Calculated properties

According to PBEsol (partly with r2SCAN force constants) + T-matrix and Boltzmann transport, substitutional arsenic on the silicon site (AsSi) in 4H-carborundum (P6_3mc) (4H polytype, quasicubic silicon site, +1 charge state, without phonon-electron scattering, orientational average) (remark: the same calculation in r2SCAN missed its lab check on dopants that give free carriers; the defect's scattering is probably a little low) has a phonon thermal conductivity at 300 K and a defect density of 1 × 10¹⁷ cm⁻³ of 425 W/m-K, a phononic thermal conductivity at 300 K with 1 × 10¹⁸ defects per cubic centimeter of 417 W/m-K, a phonon thermal conductivity at 300 K and a defect density of 1 × 10¹⁹ cm⁻³ of 364 W/m-K, a κ_latt(300 K) at a defect concentration of 1×10²⁰ cm⁻³ of 220 W/m-K and a phononic thermal conductivity at 300 K with 1 × 10²¹ defects per cubic centimetre of 93.3 W/m-K.